According to r2SCAN on r2SCAN+rVV10 geometries, an N atom (bonded to 2 C and Ta; N-C 1.45 Å, N-Ta 2.06 Å; one of 4 alike) of intact adsorbed Ta(NMe2)5 on Si(100)(2×1) with 0.5 ML OH and 0.5 ML H paired on each dimer, with OH confined to one side of the row (adsorbate coverage of 0.85 per nm²) has a ground-state partial charge on N from Bader analysis of -1.26 e, a Bader charge of N with the core hole (hole charge included) of -1.19 e, a core-hole-induced increase in the adsorbate's Bader electron count (overestimates CT) of 0.12 and a range of initial-state N 1s core-level shifts among like atoms (max − min) of 0.13 eV.

According to rev-vdW-DF2 on r2SCAN+rVV10 geometries, single Au atom on suspended graphene with a one-ring pore (six C atoms removed) and N substituted at its 6 rim sites (remark: the same calculation in r2SCAN+rVV10 missed its lab check) has a binding energy at the most stable site, relative to the free atom (positive = bound) of 2.30 eV and a lowest-energy-site energy with respect to an adatom on the pristine monolayer of -1.93 eV.

At the rev-vdW-DF2 level, iodine transfer from adsorbed SiFI to the Si-terminated (10-11) surface of hexagonal MoSi2 to form adsorbed SiF (remark: this method missed its lab check; the surface itself rearranges) shows an activation energy from the adsorbed reactant of 0.36 eV.

At the optB88-vdW//r2SCAN+rVV10 level, tetrakis(dimethylamido)zirconium adsorbed on a full inhibitor layer of aniline (bound by aniline → C6H6N* + ½ H2; 2.0 per nm²), less one molecule per cell, on bare W(110) (1.48 nm² cell) (remark: not checked against measurements) shows a molecular ΔE_ads (negative for binding) of -2.35 eV.

According to r2SCAN+rVV10, a free-standing (001) film of 2 cation layers cut from polar orthorhombic (Pca21) ZrO2 (polar axis c, with 2 × (O replaced by 2 F) on each face per 27 Å² cell, faces named by its polarization as cut) (remark: not checked against measurements; the film left that phase as it relaxed, and what it became depends on the search; the k-mesh can miss a band edge) has an ionization energy (IE) of the surface toward which the polarization points of 7.99 eV, an ionization potential of the negatively polarized surface of 7.99 eV, an EA of the positively polarized surface of 3.24 eV, a χ (P⁻ surface) of 3.24 eV and a computed E_g (counting any surface states) of 4.76 eV.

At the PBE0-D3(BJ) on r2SCAN+rVV10 geometries level, the reaction B-N + HF → B-F + H-N of one molecule with one B-N bond in amorphous sp²-BN (one bond chosen for a low-lying TS, d(B–N) = 1.48 Å, ∠B–N–B = 102° and 143° from this bond, 3 N on the attacked B, 3 B on the leaving N) (remark: the glass is a bond-switching model; the highest of 2 saddles; the H passes by way of another atom) shows a computed gamma-point energy gap of the simulation cell at the TS geometry of 4.07 eV.

At the ωB97M-V//ωB97X-D3(BJ) level, gaseous B(NMe2)2 (name: bis(dimethylamido)boron) (remark: not checked against measurements; the ion is at best metastable) shows an AEA of -0.01 eV and a vertical detachment energy of the anion of 0.29 eV.

At the scalar-relativistic r2SCAN level, an isolated pair of neutral Fe and As atoms (lowest electronic state found) shows a HOMO eigenvalue at an interatomic distance of 2 Å of -5.04 eV.

According to HSE06, substitutional Cl on the S site in freestanding 1T-PtS2 monolayer (remark: a hybrid suits the metal reservoir poorly; a lower bound, as the guest's own compounds aren't counted; not checked against measurements) has a formation energy of the neutral defect under Pt-rich conditions, with μ_Cl referenced to Cl2 gas of -0.05 eV and a formation energy of the neutral defect under S-rich conditions, with μ_Cl referenced to Cl2 gas of 0.67 eV.

According to B3LYP-D4/C-PCM, the second transition structure in the reaction where H3PO4 cleaves the Si–N bond of Si(OH)F2–NHSiH3 (a molecular model of silicon nitride) in water (3 further explicit waters, etchant at 1 mol/L, associative path; at this point: H transfer) has a Si-N bond distance (bond to the leaving group) of 1.782 Å and an imaginary frequency magnitude of 528 cm^-1.

At the ωB97X-D3(BJ) level, the transition state of the gas-phase reaction Hf(CH3O)(MeCp)2(CH3) + C6H5OH → Hf(OC6H5)(CH3O)(MeCp)(CH3) + MeCpH (singlet path; second reactant: a molecular model of a phenolic hydroxyl; surface modeled: an oxidised carbon mask, or a resist; MeCpH: 1-methylcyclopentadiene) shows a distance between the H and C atoms of the bond being made of 1.43 Å and a Mayer bond order (MBO) of the H–C bond being formed of 0.45.

At the ωB97X-D3(BJ) level, the exchange reaction PtF6(g) + AlH(CH3)2(g) → PtHF5(g) + Al(CH3)2F(g) shows a first reactant's reacting Pt–F bond length of 1.82 Å, a Mayer bond index for the Pt-F bond that reacts in the first reactant of 0.93, a Hirshfeld charge q_Pt in reactant 1 of 1.05 e, a R_Al–H (reacting bond in reactant 2) of 1.59 Å, a Mayer's bond order for the reacting aluminum-hydrogen bond in the second-listed reactant of 0.94 and a Hirshfeld partial charge on the Al atom of the second reactant of 0.55 e.

According to one-shot HSE06 on r2SCAN+rVV10 orbitals and geometries, a freestanding HfO2 membrane with (010) faces and 6 cation layers, derived from the polar oIII polymorph (Pca2_1) (clean slab with relaxed in-plane lattice vectors, areas from the initial (as-cut) cell, polar axis along [001]) (remark: not checked against measurements; the k-mesh can miss a band edge) has a χ (bulk CBM, two-surface average) of 2.42 eV.

According to r2SCAN, an O atom (bonded to 2 In, 1 Ga and 1 Zn; 2.57 Å from the defect) at an O vacancy holding one H (charge +1; as H on metal; the missing O was bonded to 1 In, 1 Ga and 2 Zn; nearest metals Zn at 1.7 Å, Zn at 1.9 Å, Ga at 2.2 Å, In at 2.5 Å and Zn at 3.1 Å) in InGaZnO4 in a low-density amorphous state at 4.75 g/cm³ (remark: such values missed their lab check; a learned potential made the glass) has a nuclear quadrupole coupling constant C_Q of ¹⁷O of 4.71 MHz and an asymmetry parameter η of the electric field gradient tensor of 0.08.

According to HSE06 on r2SCAN+rVV10 geometries, (Zn, Hf)-codoped AlN in the rocksalt structure (8.33% and 8.33% of cation sites, respectively) (stress-free, Al40Zn4Hf4N48 SQS supercell, one configuration) (remark: this method missed its lab check) has a computed E_g (counting any defect levels) of 3.44 eV.

According to PBEsol ΔSCF on r2SCAN+rVV10 geometries, a Ga atom (in CH5GaN; bonded to N and C, and to 2 N of the surface) of the adsorbed product of the step N-GaMe2* + NH3 → N-GaMe(NH2)* + CH4 (earlier: GaMe3 binds at N-H and loses Me as CH4) on (0001)-oriented β-Si3N4 with surface concentrations of 6.0 × 10¹⁴ NH2/cm² and 6.0 × 10¹⁴ NH/cm² (adsorbate coverage of 0.67 per nm²) (remark: not checked against measurements; the product may have lower forms) has a Ga 2p3/2 BE shift vs. Ga with 3 C neighbors in gaseous Me3Ga of -2.47 eV.